Calculated properties

crystal  symmetry  theory  modulus of rigidity [GPa]  Young's modulus E [GPa]
TiW2Si6  C222  r²SCAN  162  385
rhombohedral Ca2Rh3Au  R-3m  r²SCAN  53  140
hexagonal YZnGa  P63/mmc  r²SCAN  62  147
orthorhombic Li4Lu2O5  Cmmm  r²SCAN  77  190
Co2ZnSi  P4/mmm  PBEsol  95  247
triclinic AlVO4  P-1  r²SCAN+U  60  155
tetragonal CuZn2GaTe4  I-42m  r²SCAN+rVV10  27  69
Ra5CrN5  C2/m  r²SCAN+rVV10  17  43
orthorhombic YPt2Si  Pnma  r²SCAN  56  149
hexagonal BaCa2Y6O12  P-6  r²SCAN  66  168
orthorhombic K2ZnSe2  Ibam  r²SCAN+rVV10  12  30
tetragonal NiZnGa  P42/mmc  r²SCAN  57  148